First-principles data

compound & space group & system & method & remark & result \\
\hline
Ti2TaPt3 & Imma & Mn substituting for Ti (next to 8 Pt, 2 Ta and 2 Ti), 1 in 12 & r²SCAN & - & highest spin magnetic moment among all atomic sites 3.862 Bohr magnetons \\
L12 TiPt3 & Pm-3m & Mo substituting for Ti, 1 in 8 & HSE & - & substitutional energy 3.4 eV \\
GaAlZnSe₂S₂ & P222 & - & GGA-PBEsol & - & V/N 22 Å^3/atom \\
Cu4BiP10 & R3m & Ge substituting for Bi, 1 in 4 & SOGGA & doubtful: it includes the strain energy of another functional's geometry & substitutional energy -0.5 eV \\
ordered Sc₀.₄In₀.₄Ga₀.₂N & Immm & - & r2SCAN+rVV10 & - & effective mass of electrons 0.16 m_e \\
ordered In₀.₅Ga₀.₅P₀.₅Sb₀.₅ & I2₁2₁2₁ & neutral phosphorus on the gallium site (P_Ga), 32-atom cell & GGA-PBEsol & - & calculated HOMO-LUMO gap 0.000 eV \\
PdNiPt₂Hf₄Ge₄ & Cm & - & HSEsol & - & calculated electronic band gap 1.1 eV \\
La2Pd3Zn6 & P-62m & - & PET-OMat-S (machine-learned potential) & - & minimum optical phonon frequency ω_min at the Γ point (imaginary modes negative) 67.43 cm-1 \\
K₂SCl₆ & C2/m & - & PET-OMAD-S (machine-learned potential) & without LO-TO splitting & highest optical phonon frequency at Γ 362 cm-1 \\
intermetallic CaMg₃Al₈ & P3m1 & germanium substitutional on aluminum (Ge_Al) (site 4 of 4), 1 in 24 & r²SCAN & - & substitutional energy 0.1 eV \\
CdZn7S8 & Pm & As substituting for S (site 6 of 8), 1 in 16 & r2SCAN+rVV10 & doubtful & total spin magnetic moment of the cell 0.333 Bohr magnetons; highest spin magnetic moment among all atomic sites 0.107 Bohr magnetons \\
calcium scandium oxide & Cmcm & - & GGA-PBEsol & - & calculated widest gap in the density of states around E_F 2.749 eV; calculated HOMO-LUMO gap 2.749 eV \\
intermetallic Ta₃W₂Mo₄ & P3̄m1 & manganese substitutional on tantalum (Mn_Ta) (14-fold site), 1 in 12 & r2SCAN+SOC & - & DOS near E_F (about ±0.4 eV) 0.458 states/eV per atom \\
tungsten molybdenum chromium carbide (WMoCrC₃) & P3m1 & (112̄0) surface plane, 5.7 Å film & HSE & doubtful: it includes the strain energy of another functional's geometry & surface formation energy 3.7 J m-2 \\
ordered Cd₀.₇₅Hg₀.₂₅Se & Pm & neutral selenium vacancy (V_Se) (site 3 of 4), 32-atom cell & HSE & - & calculated widest gap in the density of states around E_F 1.787 eV; calculated HOMO-LUMO gap 1.787 eV \\
intermetallic YbNiGa (001) & Pnma & 7.3 Å film & GGA-PBEsol & - & surface formation energy 1.5 J m-2 \\